Computed values

amorphous Hf2Si2O5N2, reaction Si-O + H2 → Si-H + H-O of one molecule with one Si-O bond, at one 1.61 Å bond picked for a low transition state, with the attacked Si bonded to 3 O and 1 N, and the leaving O to 1 Si and 1 Hf at an angle of 97° to the bond, at the transition state
functional: r2SCAN+rVV10
remark: a learned potential made the glass; other bonds change too; the attacked bond doesn't fully break; a higher saddle may lie on the way
imaginary wavenumber with the rest of the glass held still: 392 cm-1
distance from the attacked Si to the leaving O: 1.62 Å
distance from the attacked Si to the molecule's attacking H: 2.84 Å
distance from the molecule's attacking H to the transferred H: 1.43 Å
distance from the leaving O to the transferred H: 1.00 Å